Calculated properties

r2SCAN+rVV10 run on a-SiO2 (4.1 OH/nm²), etch step (*O)2Si(OH)2 + H2O(g) → (*O)Si(OH)3 + *OH (H2O breaking the Si-O back bond; once the site has reacted with 1 H2O), Si center with Si-O distances of 1.62, 1.63, 1.63 and 1.64 Å before reaction, 1.63 Å bond cleaved, 1.45 nm² simulation cell (remark: one patch of a glass that a learned potential made; one site of one small amorphous model; the surface is metastable, as it has a lower form) finished: Si-O distance at the transition state (a bond that the reaction forms) = 1.80 Å, O-H distance at the transition state (a bond that the reaction forms) = 1.31 Å, scissile O–H bond length in the transition structure = 1.12 angstrom, scissile Si–O bond length in the transition structure = 1.98 angstrom, TS imag. freq. (lower limit) = 710 cm-1